Crystal & System & Theory & Remark & Energy to desorb the etch product [eV] \\
\hline
HfF₄(100) surface & reaction Hf(py)2* + 4 F* → Hf vacancy + HfF4(py)2(g) (py = pyridine) at a top Hf atom (originally bonded to 6 F), periodic surface cell, 1.52 nm² in area & r²SCAN+rVV10 & not checked against measurements; a state may be metastable & 4.38 \\
amorphous Al₂O₃ with 7.2 F/nm² & reaction Al(CH3)3* → Al vacancy + Al(CH3)3(g) at a top Al atom (originally bonded to 2 O and 2 F), periodic surface cell, 1.11 nm² in area & rev-vdW-DF2//r²SCAN+rVV10 & not checked against measurements; a state may be metastable; one patch of a glass that a learned potential made; the surface is metastable, as it has a lower form & 1.19 \\
five-coordinate site of α-AlF₃(01-12) & reaction Al(hfac)2* + F* → Al vacancy + AlF(hfac)2(g) at a top Al atom (originally bonded to 5 F), periodic surface cell, 1.92 nm² in area & rev-vdW-DF2//r²SCAN+rVV10 & not checked against measurements; a state may be metastable & 3.57 \\
clean (-111) facet of m-HfO₂ & reaction Hf(SCH3)4* + 4 H* (on O) → Hf vacancy holding 4 H + Hf(SCH3)4(g) at a top Hf atom (originally bonded to 6 O), periodic surface cell, 1.31 nm² in area & RPBE//r²SCAN+rVV10 & not checked against measurements; a state may be metastable; the last uptake includes an O atom's return to its site & 1.88 \\
bare bixbyite-type In₂O₃(111) & reaction InCl3(NMe3)2* + 3 H* (on O) → In vacancy holding 3 H + InCl3(NMe3)2(g) at a top In atom (originally bonded to 5 O), periodic surface cell, 1.78 nm² in area & r²SCAN+rVV10 & not checked against measurements; a state may be metastable & 1.62 \\
fluorinated beta-Ga₂O₃(010), 11.6 F/nm² & reaction Ga(PEt3)* + 3 F* → Ga vacancy + GaF3(PEt3)(g) at a top Ga atom (originally bonded to 3 F and 2 O), periodic surface cell, 1.37 nm² in area & r²SCAN+rVV10 & not checked against measurements; the surface is metastable, as it has a lower form & 5.64 \\
amorphous AlOF & reaction Al(PMe3)2* + 3 F* → Al vacancy + AlF3(PMe3)2(g) at a top Al atom (originally bonded to 4 F and 2 O), reconstructed surface, 1.39 nm² cell & RPBE//r²SCAN+rVV10 & not checked against measurements; a state may be metastable; one site of one small amorphous model & 0.84 \\
NiCl₂ (10-14) with one NiCl₂ unit added & reaction Ni(CO)* + 2 Cl* → NiCl2(CO)(g) at the added Ni atom (originally bonded to 4 Cl), periodic surface cell, 1.44 nm² in area & HSE06-D3(BJ)//r²SCAN+rVV10 & not checked against measurements; another spin state is close in energy & 1.73 \\
MgCl₂(10-14) surface & reaction Mg(acnac)* + Cl* → Mg vacancy + MgCl(acnac)(g) (acnac = 4-iminopent-2-en-2-olate) at a top Mg atom (originally bonded to 5 Cl), periodic surface cell, 1.56 nm² in area & RPBE//r²SCAN+rVV10 & not checked against measurements & 1.12 \\
beta-ZrF₄ (100) & reaction Zr(NMe2)* + 3 F* → Zr vacancy + ZrF3(NMe2)(g) at a top Zr atom (originally bonded to 6 F), periodic surface cell, 1.54 nm² in area & ωB97M-V//r²SCAN+rVV10 & not checked against measurements & 3.97 \\
ZrO₂(-111) (monoclinic, fluorinated surface, 18.0 F/nm²) & reaction Zr(HCOO)4* → Zr vacancy + Zr(HCOO)4(g) at a top Zr atom (originally bonded to already come out onto the surface, 6.4 Å from its site, and has 6 F), reconstructed surface, 1.33 nm² cell & HSE06-D3(BJ)//r²SCAN+rVV10 & not checked against measurements; includes a rearrangement of the surface; the surface has many rebuilt forms, and lower ones may exist; the surface is metastable, as it has a lower form & 3.97 \\
CaF2(111) & reaction Ca(acac)* + F* → Ca vacancy + CaF(acac)(g) at a top Ca atom (originally bonded to 7 F), 1.52 nm² cell & r²SCAN+rVV10 & not checked against measurements & 5.45 \\